Calculated properties

compound; symmetry; case; theory; remark; result
ZnSe₂O₅; Pbcn, no. 60; N replacing O, 4c lattice site at (0, 0.43, 0.25) in reduced coordinates; r2SCAN with HSE06 band edges; -; emission width at 300 K (electron capture at charge 0) 0.52 eV
La₂O₂Se; P3̄m1, no. 164; Cl replacing O, at the allowed chemical potentials that minimize its formation energy; r2SCAN with HSE06 band edges; -; formation energy with Fermi level at valence band top (charge +1) -0.97 eV
BaFeF₄; Cmc2₁, no. 36; (100) facet, half a layer of BaFeF₄ termination above BaFeF₄, from the bulk band edges; r2SCAN+U; -; electron affinity 0.54 eV
Ir; -; interstitial F (Fᵢ) diffusion; r2SCAN; -; migration barrier (in all three dimensions) 1.58 eV
Ba₂InO₃F; P4/nmm, no. 129; In-on-Ba antisite, 2c position, (x, y, z) = (0.25, 0.25, 0.38), growth chemical potentials minimizing the defect's E_form; r2SCAN with HSE06 band edges; further charges may be stable; "formation energy with Fermi level at valence band top (charge +1) -1.01 eV; formation energy with Fermi level at valence band top (charge 0) 1.24 eV; formation energy with Fermi level at valence band top (charge -1) 3.29 eV"
ordered CdSe₀.₅S₀.₅; I4̄2d, no. 122; neutral Se vacancy defect, selenium chemical potential at its upper limit; r2SCAN+rVV10; -; "unrelaxed formation energy 3.84 eV; change of net moment 0.0 μB"
KNb₃O₈; Cmcm, no. 63; O vacancy defect, 8f (0, 0.3, 0.59); HSE06; further charges may be stable; "transition level above valence band (+2/0) 3.77 eV; transition level below conduction band (+2/0) 0.35 eV"
HfNbC₂; R3̄m, no. 166; (101̄1) facet, half a layer of Nb termination above C; r2SCAN; -; work function 2.71 eV
alpha-Zn2V2O7; C2/c; N on O's site, site 8f at 0.22 0.27 0.36; r2SCAN with HSE06 band edges; -; "unpaired electrons (charge +1) 2; unpaired electrons (charge 0) 1; unpaired electrons (charge -1) 0.00"
monoclinic HfO₂; P2₁/c, no. 14; Al replacing Hf next to S replacing O; HSE06; "the host may rearrange around Al_Hf–S_O(+5); Al_Hf–S_O(+5) may not be converged; the host may rearrange around S_O(+6); S_O(+6) may not be converged; a level of Al_Hf–S_O may be missing"; binding energy (positive if they attract) (Al_Hf(-1) + S_O(+6) → Al_Hf–S_O(+5)) 3.77 eV
Li3HoSb2; P-3m1; Zr on Ho's site; r2SCAN with HSE06 band edges; -; unpaired electrons outside 4f shells (charge 0) 1
CaMgGe; Pnma, no. 62; native Ca interstitial; HSE06; further charges may be stable; "transition level above valence band (+2/+1) 0.24 eV; transition level below conduction band (+2/+1) 0.05 eV; transition level above valence band (+1/0) 0.28 eV; transition level below conduction band (+1/0) 0.01 eV"
YCuZn; C2/m, no. 12; (010) facet, YCuZn termination above YCuZn; r2SCAN; -; tensile surface stress averaged over directions 0.6 N/m
Ti5TaC5; C2/m; -; r2SCAN; -; volume 11.2 Å³/atom
Ca2SiB2O7; P-421m; (100) surface, ending in O over Ca; r2SCAN; -; outer atoms move out from slab middle (O) -0.04 Å
Ge₃TeSe₂; P3m1, no. 156; N replacing Se, on the 1b lattice site, (x, y, z) = (1/3, 2/3, 0.8); r2SCAN+rVV10 with HSE06 band edges; -; "transition level above valence band (0/-1) 0.00 eV; transition level below conduction band (0/-1) 0.69 eV"
InP; F-43m; B migration by the interstitial mechanism, zinc-blende, charge +3; r2SCAN; The lowest form's or the saddle's largest moves, in the smaller cell and then in HSE06, add up to over 0.8 Å, so HSE06's value is less sure; migration barrier (in all three dimensions) 1.16 eV
OsSbS; P21/c; (010) surface, ending in SbS over Os; r2SCAN; -; surface energy 1.23 J/m2
Cu₃Ga₃SiSe₈; P4̄, no. 81; F replacing Se, Wyckoff site 4h, x = 0.25, y = 0.25, z = 0.39; HSE06; -; "transition level above valence band (+1/0) 1.36 eV; transition level below conduction band (+1/0) 0.62 eV; transition level above valence band (0/-1) 1.76 eV; transition level below conduction band (0/-1) 0.22 eV"
m-ZrO₂; -; C replacing O next to Ge replacing Zr; PBE0; -; "transition level above valence band (+4/+2) 2.88 eV; transition level above valence band (+2/-2) 3.71 eV"
Ba₆SnNb₄O₁₈; R3̄m, no. 166; (101̄7) facet, BaO termination above O and Ba, from the bulk band edges; r2SCAN; -; electron affinity 1.49 eV
Gd0.625Y0.375TaO4; C2/c; random alloy; r2SCAN; -; formation energy -3.53 eV/atom
Y3InO; Ama2; (011) surface, ending in half a plane of Y over Y and In and, on the other side, ending in half a plane of Y over In; r2SCAN+rVV10; -; "mean surface energy 1.24 J/m²; mean tensile surface stress averaged over directions 0.4 N/m"
BaS2; C2/c; N on S's site; r2SCAN+rVV10 with HSE06 band edges; -; "zero phonon line (hole capture at charge -1) 1.88 eV; relaxation energy (hole capture at charge -1) 0.66 eV; mean phonon energy (hole capture at charge -1) 36 meV; classical barrier to nonradiative capture (hole capture at charge -1) 0.57 eV; emission peak if radiative (hole capture at charge -1) 1.22 eV; emission width at 300 K (hole capture at charge -1) 0.47 eV"